First-principles data

Pb1 S2 Sn1 (Pmn2$_1$, #31) by r²SCAN+rVV10 => magnetization M 0.0 μB per atom
Ir1 Ni5 (C2/m, #12) by r2SCAN => V/N 11 Å³ per atom
Mn2 S4 Sn1 (Cmmm, #65) by r2SCAN => thermal-conductivity-weighted median phonon mean free path at 300 K from r2SCAN BTE calculations 27.0 nm, 4ph scattering rate Γ$_{4ph}$ normalised by the total rate for heat-carrying modes at 300 K (BTE with r2SCAN force constants) 7.7 %
Ag9 Au6 K1 Rb2 (P6/mmm, #191) by r2SCAN => theoretical density 9.82 g/cm³, E$_{compound}$ − E$_{competing}$ phases 48 meV atom⁻¹, cohesion energy 2.83 eV atom⁻¹, density of states at the Fermi energy 0.22 per eV per atom
As2 Ba2 I1 La1 (P$\bar{3}$m1, #164), (01$\bar{1}$3)-oriented surface by r2SCAN => surface formation energy 0.4 J m-2
B1 K3 O13 V4 (P3, #143) by HSEsol => calculated min. direct gap 3.74 eV, theoretical density 2.92 g/cm³, E$_{compound}$ − E$_{competing}$ phases 35 meV atom⁻¹
Be1 Hg1 Se4 Zn2 (I$\bar{4}$, #82) by r2SCAN => theoretical density 6.02 g/cm³, E$_{compound}$ − E$_{competing}$ phases 30 meV atom⁻¹, cohesion energy 2.86 eV atom⁻¹
Co1 Mn1 Sn1 (Cmcm, #63) by r2SCAN => magnetization M 0.0 μB per atom [measured: Co1 Mn1 Sn1 (Ni2In type, P63/mmc): saturation moment per atom 0.7 μB]
Be4 Fe3 O24 Si6 Zn5 (P1, #1) by r²SCAN+U, at 300 K with vibrations => r2SCAN+U volume at 300 K including vibrational effects 11.24 Å³ per atom
Rb12 Se19 Th6 (P1, #1) by the Bethe-Salpeter equation (on r²SCAN's bands) => BSE binding energy of the lowest singlet exciton 1.147 eV, energy difference ΔE between the first non-dark singlet state and the lowest singlet state 992 meV, ΔE$_{ST}$ 416.2 meV
Ba1 La2 Mn1 N5 (I4/mcm, #140) by r2SCAN => theoretical density 6.45 g/cm³, E$_{compound}$ − E$_{competing}$ phases 49 meV atom⁻¹, cohesion energy 5.16 eV atom⁻¹
F8 N3 O5 Ti8 (Pmmm, #47) by r2SCAN => V/N 11 Å³ per atom
VN (vanadium(III) nitride) (I4/mmm, #139) by r2SCAN => magnetization M 0.0 μB per atom
K2NaAlH6 (Fm-3m) by r²SCAN+rVV10 => compression modulus 31 GPa
Sr1 Te2 Tl2 (R$\bar{3}$m, #166) by rev-vdW-DF2 => formation energy -0.9 eV atom⁻¹
Hf1 O6 Pt2 (Pmn2$_1$, #31) by r2SCAN => compression modulus 230 GPa